Within HSE06, a (110)-oriented surface of K2PdF4 (potassium tetrafluoropalladate(II)) (space group C2/m) (15.0 Å thick film) is found to have an ionization potential of 5.9 eV.
Within LDA, AlHf2B6 (space group P6/mmm) is found to have a density of states within about 0.2 eV of the Fermi level of 0.145 states/eV per atom.